Simulation summary

| Crystal | Symmetry | System | Method | Remark | Result |
|---|---|---|---|---|---|
| AuCs3Ge4 | Pmmn, No. 59 | (001) surface, 12.2 Å film | DFT (PBEsol) | - | electron affinity 2.40 eV |
| Bi3GePd4Sr2 | P-4m2, No. 115 | neutral antisite Pd on the Bi sublattice (5-fold site), 30-atom cell, from the pure elements | r2SCAN meta-GGA | - | formation energy 1.56 eV |
| Al3FeSi2 | Pbcn, No. 60 | Zn atom occupying an Al lattice site (10-fold site), 1 in 12 | DFT (PBEsol) | - | substitution energy 0.33 eV |
| INU | P4/nmm, No. 129 | - | LDA+U | - | largest spin moment on one atom 1.776 μB |
| ZrRh3Ge2 | P63/mmc | - | optB86b-vdW | - | density of states within about 0.4 eV of the Fermi level 0.367 states/eV per atom |
| LaLiPtSn | F-43m, No. 216 | Pd atom occupying a Pt lattice site, 1 in 8 | r2SCAN meta-GGA | - | substitution energy 0.38 eV |
| As4Ga2In3P | Cm, No. 8 | (010) surface, 6.2 Å film | r2SCAN+rVV10 | - | electron affinity 4.57 eV |
| Cd2ZnS2Te | P3m1 | neutral Cd vacancy (site 1 of 4), 36-atom cell | DSH | - | calculated gap between filled and empty levels 0.000 eV |
| Co2Ge4Ti2Zr | C2/m, No. 12 | - | HSE06 hybrid DFT | doubtful: it includes the strain energy of another functional's geometry | energy of mixing from Co2Ti3Ge4 and Co2Zr3Ge4 in the C2/m structure -27.77 meV/atom |
| Co2Fe2Pt | R3m, No. 160 | neutral antisite Fe on the Pt sublattice, 35-atom cell, from the pure elements | DFT (PBEsol) | - | formation energy -0.18 eV |
| BaCuMgSe3 | Cmcm, No. 63 | S atom occupying a Se lattice site (4-fold site), 1 in 18 | r2SCAN meta-GGA | - | density of states within about 0.4 eV of the Fermi level 0.641 states/eV per atom |
| CoFe5Pt2 | I4/mmm, No. 139 | - | r2SCAN meta-GGA | - | density of states within about 0.4 eV of the Fermi level 0.790 states/eV per atom; spin polarisation near the Fermi level -67.23 %; largest spin moment on one atom 2.980 μB |